DFT results

Q: What does DFT-LDA give for InGaSe3 [Cm]?
A: The CBM effective mass is 0.18 m₀.

Q: What does GGA-PBEsol give for stannite-type Cu2CdSnTe4?
A: The volume is 29.5 Å3/atom.